DFT results

HSE run on silicon vacancy close to the Si(001)/Si4O5N2 interface, 1.8 Å into Si from interface 2, 4-fold Si-coordinated site (remark: one site in one model; includes a wider rearrangement of the stack; not converged with the cell's size; this method missed its lab check; includes rebonding) finished: vertical level above valence band of Si (charge -1 to 0) = 0.47 eV, relaxation energy after the vertical transition (charge -1 to 0) = 0.39 eV, mass-weighted displacement ΔQ between the charge states (0/-1) = 12.9 amu^½ Å
HSE run on a Si vacancy near the interface of SiO2 on Si(001) (model 3), 4.8 Å into the Si from interface 2, at a site bonded to 4 Si (remark: one site in one model; one charge is only metastable; a nearby site is lower; a lower state of another sort isn't counted; the defect moves or rebonds away from this site; the carrier is trapped on other atoms nearby; not converged with the cell's size; this method missed its lab check) finished: vertical level above valence band of Si (charge -1 to -2) = 1.48 eV, relaxation energy after the vertical transition (charge -1 to -2) = 0.20 eV, vertical level above valence band of Si (charge -2 to -1) = 1.06 eV, relaxation energy after the vertical transition (charge -2 to -1) = 0.22 eV, mass-weighted displacement ΔQ between the charge states (-1/-2) = 3.0 amu^½ Å
HSE run on silicon vacancy close to the Si(001)/Si3N4 interface, site bonded to 2 N + 2 Si, 1.1 Å into Si from interface 2 (remark: one site in one model; includes a wider rearrangement of the stack; this method missed its lab check) finished: vertical level above valence band of Si (charge -1 to -2) = 1.21 eV, relaxation energy after the vertical transition (charge -1 to -2) = 0.34 eV, vertical level above valence band of Si (charge -2 to -1) = 0.58 eV, relaxation energy after the vertical transition (charge -2 to -1) = 0.29 eV, mass-weighted displacement ΔQ between the charge states (-1/-2) = 2.3 amu^½ Å
HSE run on silicon vacancy close to the Si(001)/HfO2 interface, 4-fold Si-coordinated site in Si, 3.1 Å away from interface 1, where the upper Si(001) face meets HfO2 (remark: one site in one model; includes a wider rearrangement of the stack; the carrier is trapped on other atoms nearby; not converged with the cell's size; this method missed its lab check; includes rebonding) finished: vertical level above valence band of Si (charge +1 to +2) = -0.02 eV, relaxation energy after the vertical transition (charge +1 to +2) = 0.73 eV, mass-weighted displacement ΔQ between the charge states (+2/+1) = 4.9 amu^½ Å
HSE run on H_i near the interfaces of the Hf0.5Zr0.5O2/SiO2/Si(001) stack, 1.0 Å into the Si from interface 1, the upper (001) face of Si against SiO2, bonded to 2 Si at charge +1, bonded to 1 Si at charge -1 (remark: one site in one model; a metastable level; a lower state of another sort isn't counted; this method missed its lab check) finished: vertical level above valence band of Si (charge 0 to +1) = 0.85 eV, relaxation energy after the vertical transition (charge 0 to +1) = 0.24 eV, mass-weighted displacement ΔQ between the charge states (+1/0) = 1.5 amu^½ Å
HSE run on a Si dangling bond (backed by three Si) near the interface of Si2N2O on Si(001), 1.0 Å into the Si from interface 2 (remark: one site in one model; one charge is only metastable; this method failed its lab check) finished: vertical level above valence band of Si (charge +1 to 0) = 0.22 eV, relaxation energy after the vertical transition (charge +1 to 0) = 0.25 eV, mass-weighted displacement ΔQ between the charge states (+1/0) = 2.1 amu^½ Å
HSE run on interstitial H near the interface of Al2O3 on Si(001), 0.2 Å into the Si from interface 2, the lower (001) face of Si against Al2O3, bonded to 1 O at charge +1, bonded to 1 Si at charge -1 (remark: one site in one model; a metastable level; this method missed its lab check; includes rebonding) finished: vertical level above valence band of Si (charge 0 to -1) = 1.32 eV, relaxation energy after the vertical transition (charge 0 to -1) = 0.93 eV, mass-weighted displacement ΔQ between the charge states (0/-1) = 7.4 amu^½ Å
HSE run on O vacancy near the interface of ZrO2/SiO2 on Si(001), 2.2 Å deep in a-SiO2 from interface 1 with the top (001) surface of Si, 2-fold Si-coordinated site (remark: one site in one model; one charge is only metastable; not converged with the cell's size; this method missed its lab check; includes rebonding) finished: vertical level above valence band of Si (charge +2 to +1) = 1.37 eV, relaxation energy after the vertical transition (charge +2 to +1) = 2.20 eV, mass-weighted displacement ΔQ between the charge states (+2/+1) = 16.4 amu^½ Å
HSE run on O vacancy near the interface of HfO2/SiO2 on Si(110), 2.2 Å into the amorphous SiO2 from interface 2, the first interface of SiO2 with HfO2, at a site bonded to 1 Hf + 1 Si (remark: one site in one model; one charge is only metastable; this method missed its lab check; includes rebonding) finished: vertical level above valence band of Si (charge +2 to +1) = 1.09 eV, relaxation energy after the vertical transition (charge +2 to +1) = 2.05 eV, mass-weighted displacement ΔQ between the charge states (+2/+1) = 6.3 amu^½ Å
HSE run on Si_2O≡Si dangling bond near the interface in Si(001)/SiO2/Al2O3, 0.6 Å beneath the top (001) surface of Si in contact with SiO2, interface 1 (remark: one site in one model; this method failed its lab check) finished: vertical level above valence band of Si (charge -1 to 0) = 0.62 eV, relaxation energy after the vertical transition (charge -1 to 0) = 0.51 eV, mass-weighted displacement ΔQ between the charge states (0/-1) = 2.8 amu^½ Å